Simulation summary

| crystal | case | theory | remark | average change in arsenic 3d binding energy from its perfect-crystal value for 3 atoms 2.8 Å from the defect center (initial-state approximation) [eV] | average change in arsenic 3d binding energy from its perfect-crystal value for 2 atoms 4.3 Å from the defect center (initial-state approximation) [eV] | average change in arsenic 3d binding energy from its perfect-crystal value for 3 atoms 5.4 Å from the defect center (initial-state approximation) [eV] |
|---|---|---|---|---|---|---|
| ZB gallium arsenide | Be at the Ga position complexed with an As-site vacancy, net charge +2 e | r2SCAN meta-GGA | such values missed their lab check; one k-point can split like atoms by about 0.3 eV | 0.17 | 0.57 | 0.61 |